Calculated properties

Q: What does LDA (VWN) give for Na$_{4}$K$_{4}$AsPCl$_{2}$ (Pm) (remark: doubtful: it includes the strain energy of another functional's geometry)?
A: The alloy formation enthalpy from the Pmn21 parent compounds K$_{2}$Na$_{2}$PCl and K$_{2}$Na$_{2}$AsCl is 0.306 meV/atom.